We ran r2SCAN on a neutral carbon interstitial in Pt$_{3}$Ag in P$\bar{6}$m2, #187 (36-atom cell) and found that its maximum displacement of a host atom from its unrelaxed position is 0.091 Å.
When neutral interstitial ruthenium in RuTlTeO$_{6}$ in P312, #149 (27-atom cell) is calculated with PBEsol, the maximum displacement of a host atom from its unrelaxed position is 0.383 Å.
When a neutral oxygen interstitial in ordered Ga$_{0.4}$Al$_{0.6}$N in C2/m, #12 (40-atom cell) is calculated with r2SCAN, the maximum displacement of a host atom from its unrelaxed position is 0.653 Å.
When neutral interstitial manganese in VMn$_{2}$Se$_{3}$ in Pm, #6 (24-atom cell) is calculated with rVV10, the maximum displacement of a host atom from its unrelaxed position is 0.163 Å.
We ran r2SCAN on a neutral La interstitial in LaTiO3 in P-1 (30-atom cell) and found that its maximum displacement of a host atom from its unrelaxed position is 0.359 Å.
We ran r2SCAN on a neutral H interstitial in Hf2ZrInC in P4/mmm (30-atom cell) and found that its maximum displacement of a host atom from its unrelaxed position is 0.331 Å.
When neutral interstitial chromium in CrPd$_{5}$P in P4/mmm, #123 (28-atom cell) is calculated with PBEsol, the maximum displacement of a host atom from its unrelaxed position is 0.099 Å.
When a neutral H interstitial in SnMoTe4 in P-6m2 (24-atom cell) is calculated with r2SCAN+rVV10, the maximum displacement of a host atom from its unrelaxed position is 0.154 Å.